Computed values

Co3Ga7 [Im-3m], (110) surface | DFT (r2SCAN) | electron work function 4.20 eV
Hf2Ta2C3 [C2/m], (31-1) slab | DFT (r2SCAN) | electron work function 3.80 eV
Ti2P [Pnma], (101) slab | DFT (r2SCAN) | electron work function 4.02 eV
Ta2Co3Si [P63/mmc], (11-20) surface | DFT (r2SCAN) | electron work function 4.40 eV
TaMo2B2 [P4/mbm], (301) slab | DFT (r2SCAN) | electron work function 4.36 eV
D03 Ta3W [Fm-3m], (111) slab | DFT (r2SCAN) | electron work function 3.90 eV
Zr2Mo2C3 [C2/m], (101) slab | DFT (r2SCAN) | electron work function 3.71 eV
TiVAl2 [P4/mmm], (110) slab | DFT (r2SCAN) | electron work function 4.17 eV
Ti2NbSn [Fm-3m], (110) surface | DFT (r2SCAN) | electron work function 4.20 eV
Mg2MnFe3 [P63/mmc], (11-20) slab | DFT (r2SCAN) | electron work function 3.71 eV
Ho2Mg [I4/mmm], (110) surface | r2SCAN+rVV10 | electron work function 3.26 eV
Sc2InS [P63/mmc], (10-11) slab | DFT (r2SCAN) | electron work function 3.68 eV
Zr3HgO [Pm-3m], (221) slab | r2SCAN+rVV10 | electron work function 3.67 eV
Tc2Al [I4/mmm], (107) slab | DFT (PBEsol) | electron work function 4.19 eV
UIr2Ge2 [P4/nmm], (100) slab | DFT (r2SCAN) | electron work function 4.26 eV
SrAg2In3 [C2/m], (010) slab | DFT (r2SCAN) | electron work function 3.81 eV
Co2GeAs [P21/c], (011) surface, no spin | DFT (r2SCAN) | electron work function 4.98 eV
MnFe2Ge3 [Cmmm], (010) slab | DFT (r2SCAN) | electron work function 4.58 eV
Zr3CdO [Pm-3m], (110) slab | DFT (r2SCAN) | electron work function 3.52 eV
Ba3Au4Sn4 [Immm], (101) slab | DFT (r2SCAN) | electron work function 2.67 eV
marcasite-type NiSe2, (001) slab, spin polarization neglected | DFT (PBEsol) | electron work function 4.88 eV
Y3AlN [Pm-3m], (211) slab | DFT (r2SCAN) | electron work function 2.87 eV
Fe5Ga2Si [C2/m], (10-2) slab | DFT (r2SCAN) | electron work function 4.45 eV
cubic Laves phase YRh2, (110) slab | DFT (r2SCAN) | electron work function 3.93 eV
Nb2PtTe6 [C2/m], (20-1) slab | r2SCAN+rVV10 | electron work function 4.78 eV
A15 Mo3Ge [Pm-3n], (111) surface | DFT (r2SCAN) | electron work function 4.14 eV
K2Cr3Te6 [C2/m], (131) surface | r2SCAN+rVV10 | electron work function 4.50 eV
Mn4Fe2Ga3 [C2/m], (001) slab | DFT (r2SCAN) | electron work function 3.86 eV
Bi2SbTe3 [P-3m1], (0001) slab | r2SCAN+rVV10 | electron work function 4.51 eV
Ti5Sn2 [C2/m], (112) surface | DFT (PBEsol) | electron work function 4.32 eV
ZrIn [P4/mmm], (211) slab | DFT (r2SCAN) | electron work function 3.84 eV
Mg2PtGa [P63/mmc], (10-11) slab | DFT (r2SCAN) | electron work function 3.40 eV